Simulation summary

DFT (PBEsol) run on interstitial O at the asymmetric 52.2° grain boundary (3 -4 0)/(2 -11 10) (Σ75) in bcc W, site ranked 38 of 117 from the most stable by a learned potential, 0.66 solute atoms per nm² (remark: not checked against measurements) finished: solute segregation energy with respect to the most stable solute site in bulk W (negative for attraction) = -2.04 eV